First-principles data

At the DFT-HSE06 level, SrSO4 (I41/a) shows a least vertical distance from the electrons' band to the next, near its edge, in HSE06, up to 5 eV of 0.76 eV.
At the DFT-r2SCAN level, the (001) surface of Hf5Pd25Te8 (I4/m) shows an adsorption energy of whole H2S in r2SCAN of -0.18 eV.
At the HSE06+D3 level, BiBS3 (R-3) shows a net moment of 0.0 μB/atom.
According to DFT-PBEsol, the (311) surface of Ta2Os5GeB2 (P4/mbm) has a surface energy of 3.0 J/m2.
According to DFT-HSE06, tetragonal Ca1 Cd2 Mg1 Te4 (No. 82) has a calculated band gap of 2.5 eV.
According to DFT-r2SCAN, the (131) surface of HoSnGe (Cmcm) has a surface energy of 1.0 J/m2.
According to r2SCAN+U, triclinic Mg3 O16 W4 (No. 2) (remark: the magnetic order is undecided) has a net moment of 0.0 μB/atom.
At the DFT-HSE06 level, monoclinic Al4 As4 Mg1 Te1 (No. 4) (carriers: holes) shows a hole mass in HSE06, in the lightest direction of 0.36 mₑ, a hole mass in HSE06, in the heaviest direction of 1.10 mₑ, an assured density-of-states mass of the holes in HSE06 of 0.58 mₑ, a complexity factor of the holes in HSE06 of 0.9, an assured complexity factor of the holes in HSE06 of 0.9 and a least vertical distance from the holes' band to the next, near its edge, in HSE06 of 0.05 eV.
At the r2SCAN+rVV10 level, cubic Bi1 Cs2 Te3 Tl1 (No. 198) shows a volume of 44 Å³/atom.
At the r2SCAN+U level, monoclinic Fe2 Mg7 O9 (No. 12) shows a calculated band gap of 3.2 eV.
At the DFT-r2SCAN level, cubic Bi2 Pd1 (No. 225) shows a shear modulus of 22 GPa and a Young's modulus of 60 GPa.
According to DFT-r2SCAN, the (112) surface of Ba4Sc3O8 (I4/mmm) has a surface energy of 0.7 J/m2.
At the DFT-r2SCAN level, Ba2Ce(O2)4 (I-42m) shows a density of 4.54 g/cm³, an energy above competing phases of 197 meV/atom and a cohesive energy of 4.76 eV/atom.
At the DFT-r2SCAN level, rhombohedral As6 Na1 Te2 Th3 Y4 (No. 166) shows an energy of formation of -1.7 eV/atom.
At the DFT-r2SCAN level, monoclinic B6 Ba3 Ca5 N12 Na2 (No. 10) shows a density of 3.61 g/cm³ and a cohesive energy of 5.30 eV/atom.
At the DFT-r2SCAN level, the trigonal Al3 Hf2 Ir3 Os3 Zr1 (11-21) surface (No. 156) (remark: may be polar) shows a surface energy of 2.8 J/m2.
At the r2SCAN+U level, monoclinic Cu1 K2 O8 V2 (No. 4) shows a shear modulus of 15 GPa and a Young's modulus of 39 GPa.
At the DFT-r2SCAN level, the hexagonal C1 Re2 (20-21) surface (No. 194) shows a work function of 5.1 eV.
At the RPBE level, the (0001) surface of TbNb4S8 (P63/mmc) shows an adsorption energy of CO by RPBE of -0.57 eV.
At the DFT-r2SCAN level, the trigonal C6 Hf4 O2 Ta2 Ti1 (0001) surface (No. 164) shows a work function of 5.1 eV.
At the DFT-PBEsol level, triclinic Li6 O24 Sb1 V5 Zn6 (No. 1) shows a bulk modulus of 67 GPa.
According to HSE06, as a correction to r2SCAN+rVV10, the rhombohedral Cd2 S8 Sn3 (0001) surface (No. 166) has an ionisation energy by HSE06 at the most stable face of 7.12 eV and an electron affinity by HSE06 of 5.46 eV.
At the r2SCAN+rVV10 level, MgGa2GeP4 (I-4) shows a bulk modulus of 81 GPa.
At the r2SCAN+rVV10 level, Tl4Y7UCl28 (P1) (remark: the magnetic order is undecided) shows a largest atomic moment of 2.67 μB, a magnetisation of 0.03 T and a lead of parallel spins over the best other order of 0.0 meV per magnetic atom.